Simulation summary

Crystal, Symmetry, Theory, Remark, ΔEf [eV/atom]
GaCuPt, "F-43m, cubic", PBE, -, -0.12
SnHfSr2O6, "I4/m, tetragonal", RPBE, doubtful: it includes the strain energy of another functional's geometry, -2.56
Zr2TiHfS8, "C2/m, monoclinic", MACE-MPA-0 (machine-learned potential), -, -1.45
PbSnSi6, "R3m, rhombohedral", PET-MAD-S 1.6 (machine-learned potential), -, 0.22
NbNi4Ge3, "Pm, monoclinic", LDA, -, -0.31
FeMo2Mg2O8, "Cmce, orthorhombic", PBE+U, -, -2.21
Au2SiP2, "Cmcm, orthorhombic", PBE, -, 0.11
AlMoWCu, "F-43m, cubic", PBE, -, 0.17
InSb3S6, R3m, r2SCAN, doubtful: it includes the strain energy of another functional's geometry, -0.36
HfSiN2O, Cm, PBE, -, -1.78
sulfohalite (Na6S2O8FCl), -, PBE+D4, -, -2.01
AlSc2BN4, "Cm, monoclinic", PET-OMAD-S (machine-learned potential), -, -1.27